| Compound | System | Functional | Remark | Result |
|---|---|---|---|---|
| MoOCl3(ads) → MoCl3(ads) + O(ads) on Mo(110) at a Si precoverage of 10.7 nm⁻² | 1.12 nm² cell | RPBE//rev-vdW-DF2 | the surface itself rearranges; only an estimate, as no saddle converged; the top lies below the separated reactants or products | activation barrier from the adsorbed reactant -0.10 eV; energy of the transition state relative to the gas-phase reactant -0.75 eV; energy of the transition state less that on the clean surface, both relative to the gas 1.97 eV |
| the reaction CH3OH* → CH2OH* + H* on Ru(10-15) precovered with 8.9 O per nm² | 1.35 nm² cell | r²SCAN+rVV10//rev-vdW-DF2 | the same calculation in rev-vdW-DF2 missed its lab check on clean surfaces' barriers; the layer rearranges into a higher form than its reference, and a lower one may exist; the search may have missed a lower arrangement of the layer | activation barrier from the adsorbed reactant 1.21 eV; reverse activation barrier from the separately adsorbed products 0.70 eV; energy of the transition state less that on the clean surface, both relative to the gas 0.71 eV |
| reaction Cu(hfac)(cod)* → Cu(hfac)* + cod* on Al-terminated θ-CuAl2(001) precovered with 15.9 Al per nm² | 1.83 nm² cell, cod: 1,5-cyclooctadiene, hfac: hexafluoroacetylacetonate | optB88-vdW//rev-vdW-DF2 | the same calculation in rev-vdW-DF2 missed its lab check on clean surfaces' barriers; the surface itself rearranges; the saddle has no imaginary mode on a rigid slab | activation barrier from the adsorbed reactant 0.57 eV |
| Hf(CH3O)(CH3)(ads) → Hf(CH3O)(ads) + CH3(ads) on mixed-terminated (Hf/N) HfN(100) | - | optB88-vdW//rev-vdW-DF2 | the same calculation in rev-vdW-DF2 missed its lab check | activation barrier from the adsorbed reactant 1.44 eV |
| reaction TaH3(cyclo[CCHCHCHCH])(Cp)* → TaH3(Cp)* + cyclo[CCHCHCHCH]* on N-terminated ε-TaN(10-11) | - | r²SCAN+rVV10//rev-vdW-DF2 | the same calculation in rev-vdW-DF2 missed its lab check; an adsorbate's ring lies on the surface, and has nearly left its metal; the saddle has no imaginary mode on a rigid slab; the barrier may be too low, as DFT didn't follow the whole path | activation barrier from the adsorbed reactant 1.45 eV |
| SiH3Cl* → SiH3* + Cl* on Mo3Si(110), Si-terminated, 3.7 N(CH3)2 nm⁻² precoverage | 1.35 nm² cell | optB88-vdW//rev-vdW-DF2 | the same calculation in rev-vdW-DF2 missed its lab check on clean surfaces' barriers; an adsorbed state may be short-lived; the layer rearranges into a higher form than its reference, and a lower one may exist; the search may have missed a lower arrangement of the layer | activation barrier from the adsorbed reactant 0.47 eV |
| cleavage reaction N2H4(a) → 2 NH2(a) on the NH-covered Rh(211) facet (9.4 NH per square nanometre) | 1.07 nm² cell | rev-vdW-DF2 | this method missed its lab check on clean surfaces' barriers; the barrier may be too high, as the path starts above the reactants' lowest state; the layer rearranges into a higher form than its reference, and a lower one may exist | activation barrier from the adsorbed reactant 0.86 eV; reverse activation barrier from the separately adsorbed products 2.26 eV; energy of the transition state less that on the clean surface, both relative to the gas 1.56 eV |
| the reaction CCHCHCHCCC* → CCHCHCHC* + C2* on Al/Ru-terminated RuAl(110) | - | r²SCAN+rVV10//rev-vdW-DF2 | the same calculation in rev-vdW-DF2 missed its lab check; the slab's lower magnetic state isn't used | activation barrier from the adsorbed reactant 0.67 eV |
| SiH3CH3(ads) → CH3(ads) + SiH3(ads) on mixed-terminated (Co/Si) CoSi2(110) | - | RPBE//rev-vdW-DF2 | it probably has a faster way to split; only an estimate, as no saddle converged; the reactant is unbound in this method, so this means little | activation barrier from the adsorbed reactant 0.90 eV |
| the reaction SiHCl3* → SiHCl2* + Cl* on Si-terminated MnP-type RhSi(011) (axes b < a < c) precovered with 20.2 Rh per nm² | 1.58 nm² cell | rev-vdW-DF2 | this method missed its lab check on clean surfaces' barriers; an adsorbed state may be short-lived; it may split as it lands; the saddle is mainly another motion than the bond's breaking | activation barrier from the adsorbed reactant 0.12 eV |
| the reaction AlH2(MeCp)* → AlH2* + (MeCp)* on Al-terminated D023-ZrAl3(110) | - | rev-vdW-DF2 | this method missed its lab check | activation barrier from the adsorbed reactant 0.64 eV; energy of the transition state relative to the gas-phase reactant -1.96 eV |
| reaction IrCp(CO)2* → Ir(cyclo[CCHCHCHCH])(CO)2* + H* on Ir(211) precovered with 1.6 (Cp) per nm² | 1.82 nm² cell | RPBE//rev-vdW-DF2 | - | activation barrier from the adsorbed reactant 0.56 eV; energy of the transition state relative to the gas-phase reactant -1.57 eV; energy of the transition state less that on the clean surface, both relative to the gas 0.45 eV |
| SiH2I2* → SiHI2* + H* on Co/Si-terminated CoSi(100) with 3.2 Me-amd per nm² | 1.56 nm² cell, Me-amd: N,N'-dimethylacetamidinate | rev-vdW-DF2 | this method missed its lab check on clean surfaces' barriers; it may split as it lands; the layer has a lower arrangement that the search missed; the barrier may be too low, as DFT didn't follow the whole path | activation barrier from the adsorbed reactant 0.50 eV |
| reaction CH3* → CH2* + H* on Si-terminated IrSi(011) (axes b < a < c) precovered with 8.9 CH3 per nm² | 1.57 nm² cell | RPBE//rev-vdW-DF2 | the layer has a lower arrangement that the search missed | activation barrier from the adsorbed reactant 0.44 eV; reverse activation barrier from the separately adsorbed products 0.98 eV; energy of the transition state less that on the clean surface, both relative to the gas 0.99 eV |
| CH3N(CH3)CH2CHN(CH3)CH3(a) → CH3N(CH3)CH2CH(a) + N(CH3)2(a) at the Al-terminated NiAl(100) surface | - | rev-vdW-DF2 | this method missed its lab check | activation barrier from the adsorbed reactant 0.80 eV |
| reaction AlH3(N(CH3)3)* → AlH3* + N(CH3)3* on Al-terminated Al3Ti(110) precovered with 17.9 Ti per nm² | 1.4 nm² cell | RPBE//rev-vdW-DF2 | the program warned about an electronic state; an adsorbed state may be short-lived; it may split as it lands; the surface itself rearranges; further bonds break past the saddle | activation barrier from the adsorbed reactant 0.53 eV |
| Rh(CH2CHCH2)(CO)2* → Rh(CO)2* + CH2CHCH2* on H-precovered (7.9 nm⁻²) Al/Rh-terminated RhAl(110) | 1.01 nm² cell | rev-vdW-DF2 | this method missed its lab check on clean surfaces' barriers; the surface itself rearranges; the layer rearranges into a higher form than its reference, and a lower one may exist | activation barrier from the adsorbed reactant 1.88 eV; energy of the transition state relative to the gas-phase reactant -0.35 eV; energy of the transition state less that on the clean surface, both relative to the gas 2.07 eV |
| elementary step SiH2I2* → SiH2I* + I* on tetragonal MoSi2(112) (Si termination) with CO pre-adsorbed at 9.7 per nm² | 1.24 nm² cell | RPBE//rev-vdW-DF2 | the surface itself rearranges; the layer rearranges into a lower form than its reference; an adsorbed state may be short-lived; the layer has a lower arrangement that the search missed; the barrier may be too high, as the path starts above the reactants' lowest state; counts from the reactant's rearranged layer; the top may be too high, as its layer is in a higher form than the reactant's; may include a further rebuilding of the surface; the reactant is unbound in this method, so this means little | activation barrier from the adsorbed reactant 2.51 eV |
| SiFCH3* ⟶ SiCH3* + F* on the Si-terminated ZrSi2(021) surface (c < a < b) | - | optB88-vdW//rev-vdW-DF2 | the same calculation in rev-vdW-DF2 missed its lab check; the barrier may be too low, as DFT didn't follow the whole path | activation barrier from the adsorbed reactant 0.53 eV |
| cyclo[CH(SiCl3)CHCHCHCH]* → cyclo[CH(SiCl2)CHCHCHCH]* + Cl* on Si/Ti-terminated Ti5Si3(0001) | - | RPBE//rev-vdW-DF2 | the program warned about an electronic state | activation barrier from the adsorbed reactant 0.68 eV; energy of the transition state relative to the gas-phase reactant 0.14 eV |
| Al(CH2CHCH2)I2(a) → AlI2(a) + CH2CHCH2(a) at the Al-terminated Ni2Al3(10-11) surface | - | rev-vdW-DF2 | this method missed its lab check; the barrier may be too low, as DFT didn't follow the whole path | activation barrier from the adsorbed reactant 0.74 eV; energy of the transition state relative to the gas-phase reactant -2.56 eV |
| the reaction Ti(N(CH3)2)Cl* → TiCl* + N(CH3)2* on Si/Ti-terminated C54-TiSi2(131) (axes a < b < c) | - | RPBE//rev-vdW-DF2 | the saddle has no imaginary mode on a rigid slab | activation barrier from the adsorbed reactant 1.21 eV |
| Ni(CH2CHCH2)2* → Ni(CH2CHCH2)(CH2CHCH)* + H* on the Ni-terminated (100) surface of δ-Ni2Si (b < a < c setting) with 2.9 N(CH3)2/nm² preadsorbed | 1.05 nm² cell | rev-vdW-DF2 | this method missed its lab check on clean surfaces' barriers; the layer rearranges into a higher form than its reference, and a lower one may exist; an adsorbed state may be short-lived | activation barrier from the adsorbed reactant 0.77 eV |
| the reaction ScCl3* → ScCl2* + Cl* on Al/Sc-terminated Al3Sc(111) precovered with 3.4 CH3CH(CH2)CH3 per nm² | 1.16 nm² cell | RPBE//rev-vdW-DF2 | the layer rearranges into a higher form than its reference, and a lower one may exist; the saddle has no imaginary mode on a rigid slab; the reactant is unbound in this method, so this means little | activation barrier from the adsorbed reactant 0.18 eV |